- ScZrOs2 [Fm-3m]: r²SCAN D_calc 12.67 g/cm3, decomposition energy (negative if stable) 6 meV/atom, E_coh 7.04 eV per atom, total DOS at the Fermi energy 0.49 per eV per atom
- Ba12FeRu3O28 [P1]: r²SCAN average volume per atom 15.7 A^3/atom
- AgMg15Hf8O32 [Cm]: r²SCAN (remark: the magnetic order is undecided) largest local moment 0.41 μ_B, saturation magnetic polarisation Js 0.02 T, FM stabilisation energy against the most favourable competing order 0.0 meV per magnetic atom
- In2SiTe4 [I-4]: r2SCAN+rVV10 net magnetization 0.00 μB per atom
- hafnium oxysulfide (HfOS) [P213]: r²SCAN net magnetization 0.00 μB per atom
- TlIn5S6 [P21/m]: r²SCAN net magnetization 0.00 μB per atom
- BiMgScSe4 [P2/m]: r2SCAN+rVV10 elastic shear modulus 33 GPa, modulus of elasticity in tension 83 GPa
- ZrCuSi [Pnma], (210) slab, slab: large: r²SCAN r²SCAN adsorption energy of H -0.59 eV, r²SCAN adsorption energy of S -2.51 eV, difference in adsorption energies (H minus S) at the r²SCAN level 1.92 eV